Calculated properties

- hexagonal Y₃NiZn₃Ge₂(112̄0) surface [#189], no spin: r²SCAN surface energy γ 1.29 J/m²
- tetragonal BaTe₃(201) surface [#113]: r²SCAN (remark: perhaps lowered by a distortion) surface energy γ 0.33 J/m²
- monoclinic LuTa₃O₉(102̄) surface [#11]: r²SCAN surface energy γ 0.93 J/m²
- orthorhombic K₂MgO₂(121) surface [#72]: r²SCAN surface energy γ 0.57 J/m²
- Sr2Ga3Sn [P3m1], (0001) surface: r²SCAN surface energy γ 0.89 J/m²
- MnP-type NiSi [Pnma], (001) surface, no spin: PBEsol surface energy γ 2.03 J/m²
- orthorhombic Y₂RhSi(001) surface [#38]: r²SCAN surface energy γ 0.97 J/m²
- ilmenite-type CuVO₃(101̄1) surface [#148]: r2SCAN+U surface energy γ 0.72 J/m²
- LiInSn2Se6 [Cc], (11-1) surface: r²SCAN (remark: perhaps lowered by a distortion) surface energy γ 0.26 J/m²
- Sc2GaC [P63/mmc], (10-10) surface: r²SCAN surface energy γ 1.08 J/m²
- rhombohedral Sr₂Ag₁₂Al₅(213̄1) surface [#166]: r²SCAN surface energy γ 1.00 J/m²
- tetragonal ordered HgTe₀.₇₅S₀.₂₅(110) surface [#115]: r²SCAN surface energy γ 0.10 J/m²